With RPBE, we obtain for Ru at the [11̄0]-tilt Σ11 (332) symmetric grain boundary in fcc Cu (0.83 solute atoms per nm²) (remark: the same calculation in r2SCAN missed its lab check) an energy change on moving the solute from its most stable bulk Cu site to the most stable segregation site (negative if bound) of 0.02 eV. Calculations on lateral O transport along the coincidence interface of the (111) face of Cu with the Si-terminated (111) face of 3C-SiC (matched at 13:9 surface cells, rotated by 13.9°, SiC strained by -1.4% and -1.4%) with RPBE (remark: the same calculation in r2SCAN missed its lab check; an idealized interface) yield a solute segregation energy from the preferred site in bulk copper (negative for binding) of -2.52 eV. With RPBE, we obtain for Sn diffusion along the coincidence interface of Cu(111) with Ta-terminated trigonal Ta2N(0001) (matched at 13:9 surface cells, rotated by 13.9°, Ta2N strained by -1.2% and -1.2%) (remark: the same calculation in r2SCAN missed its lab check; an idealized interface) a solute segregation energy from the preferred site in bulk copper (negative for binding) of -0.47 eV.